* a-InGaZnO4 obtained at a quenching rate of 3 K ps⁻¹, O atom (bonded to 2 Ga; to 2 Ga and 1 Zn without the defect; 1.49 Å from the defect) at interstitial H (charge +1; as a hydroxyl; nearest metals Ga at 2.5 Å, Ga at 2.6 Å, In at 2.6 Å, In at 2.7 Å and In at 2.7 Å): DFT-r2SCAN (remark: such values missed their lab check; a learned potential made the glass; the sign means little, as η is near 1) electric quadrupole coupling constant C_Q of the O-17 nucleus 3.47 MHz, electric field gradient asymmetry parameter 0.98